gas-phase dissociation SiF2(OEt)⁻ → SiF(OEt) + F⁻ by ωB97M-V//ωB97X-D3(BJ) (remark: not checked against measurements) → ΔE of dissociation at 0 K 3.14 eV
the gas-phase dissociation ZrH3⁺ → ZrH2⁺ + H by ωB97M-V//ωB97X-D3(BJ) (remark: not checked against measurements) → ΔE of dissociation at 0 K 2.58 eV
gas-phase dissociation B(OEt)2⁻ → B(OEt)⁻ (as loosely held pieces) + OEt by ωB97M-V//ωB97X-D3(BJ) (remark: not checked against measurements; a structure keeps a stray imaginary mode) → ΔE of dissociation at 0 K 3.18 eV
gas-phase fragmentation of the HfF4(AsH3)⁻ anion to F⁻ and neutral HfF3(AsH3) by ωB97M-V//ωB97X-D3(BJ) (remark: not checked against measurements) → ΔE of dissociation at 0 K 3.90 eV